First-principles data

* Cs2Cu3TiF12 (space group P21/c): r2SCAN+U zz component of the Cs electric-field-gradient tensor in its principal axis system -2.51 ×10²¹ V/m², EFG asymmetry parameter η at the Cs site 0.47, size of the Cs NMR quadrupolar coupling CQ 0.208 MHz, highest Cs NQR frequency 0.044 MHz, zz component of the Ti electric-field-gradient tensor in its principal axis system 0.80 ×10²¹ V/m², EFG asymmetry parameter η at the Ti site 0.30
* GdNiBC (space group P4/nmm): r²SCAN interband imaginary permittivity ε″ at 0.5 eV 13, interband imaginary permittivity ε″ at 0.75 eV 19, interband imaginary permittivity ε″ at 1 eV 22, interband imaginary permittivity ε″ at 1.25 eV 24, interband imaginary permittivity ε″ at 1.5 eV 19, interband imaginary permittivity ε″ at 2 eV 19
* RuGaF₆ (space group R3̄, #148): r2SCAN shifted to the HSE06 gap refractive index for 589 nm light polarised normal to the c axis 1.64, refractive index n in the crystallographic c direction at λ = 589 nm 1.65
* Cu₂O (cuprous oxide) (space group P2₁/m, #11): r²SCAN elastic constant C11 49.6 GPa, elastic constant C12 47.3 GPa, elastic constant C13 57.4 GPa, elastic constant C22 164 GPa, elastic constant C23 76.7 GPa, elastic constant C33 127 GPa